DFT results

Within PBEsol, a Cd_Cu center in chalcopyrite AlCuSe2 (sublattice concentration 1/10) is found to have a computed widest gap near the Fermi level of 0.770 eV and a computed gap between filled and empty levels of 0.000 eV. As measured, undoped AlCuSe2 (chalcopyrite, I-42d) has a band gap of 2.65 eV (110 K, direct).
Within HSE06, Tl3Rb6As2P (C2, no. 5) is found to have a computed band gap of 0.70 eV.
Within AK13, IrSbP (P21/c, no. 14) is found to have a hole mass (harmonic mean over directions) of 0.325 m_e.
Bi4AuPd2 (R-3m, no. 166) was studied in MACE-MPA-0 (machine-learned potential) (remark: without LO-TO splitting), where its highest zone-center phonon equals 126 cm-1.
Within HSE06, GaAlLa2O6 (P21/c, no. 14) is found to have a computed band gap of 5.41 eV.
A neutral C vacancy (next to 2 Hf and 4 Ti) in Ti3Hf2C2N3 (Imm2) (50-atom cell) was studied in PBEsol, where its density of states within about 0.4 eV of the Fermi level equals 0.339 states/eV per atom.
LaCsSTe (R3m, no. 160) was studied in HSE06, where its volume equals 37.7 Å³/atom.
An In_Ti center (site 1 of 2) in Ti2La2SiO9 (C2/m, no. 12) (sublattice concentration 1/4) was studied in AM05 (remark: doubtful), where its net spin moment of the cell equals 1 μB.
A Ge_Ir center in SnIr (P-3m1, no. 164) (sublattice concentration 1/18) was studied in optB88-vdW, where its density of states within about 0.4 eV of the Fermi level equals 0.462 states/eV per atom.
Within r2SCAN, a Hg_Al center (8-fold site) in Al2Co2Ir2MnHf (P-4m2, no. 115) (sublattice concentration 1/8) is found to have a density of states within about 0.4 eV of the Fermi level of 0.359 states/eV per atom, a spin polarisation near the Fermi level of 1.66 %, a net spin moment of the cell of 20.63 μB and a largest spin moment on one atom of 3.520 μB.
Within PBEsol, Au6PdMg2 (C2/m, no. 12) is found to have a formation energy of -0.39 eV/atom.
BiSn3Sc8 (I4mm, no. 107) was studied in MACE-MPA-0 (machine-learned potential), where its formation energy equals -0.56 eV/atom.
The (100) surface of TaAuAl (P4/nmm) (8.5 Å film) was studied in PBEsol, where its density of states within about 0.2 eV of the Fermi level equals 0.589 states/eV per atom.
Within r2SCAN, a Pb_V center in VCa3N3 (Cmcm, no. 63) (sublattice concentration 1/4) is found to have a net spin moment of the cell of 1 μB and a largest spin moment on one atom of 0.388 μB.
an In2FeSe4(101) slab (I-42m, no. 121) (film 10.3 angstroms in thickness) was studied in HSE06 (remark: doubtful: this k-mesh is coarse for a metal), where its ionization potential equals 6.27 eV.
Within r²SCAN+rVV10, a neutral H interstitial in CsNiBr3 (P63/mmc) (30-atom cell, from the pure elements) (remark: doubtful: it includes the strain energy of another functional's geometry) is found to have a formation energy of 1.03 eV.